First-principles data

Formula; Case; Theory; Remark; ΔE_r with respect to the isolated gas molecule and the empty glass host (exothermic if < 0) [eV]
amorphous ZrO2; reaction Zr-O + NH3 → Zr-NH2 + H-O of one molecule with one Zr-O bond, at one 2.04 Å bond picked as typical, with the attacked Zr bonded to 6 O, and the leaving O to 3 Zr at angles of 106° and 142° to the bond; r²SCAN+rVV10; "this method missed its lab check on reaction energies; a learned potential made the glass; other bonds change too; the search is unsure in glasses with a metal; the molecule splits at another bond first; the attacked bond doesn't fully break"; 1.78